Computed values

| formula | method | remark | effective metal work function [eV] |
|---|---|---|---|
| crystalline TiC on amorphous HfO2 | r2SCAN | a learned potential made the glass; this method failed its lab check | 4.832 |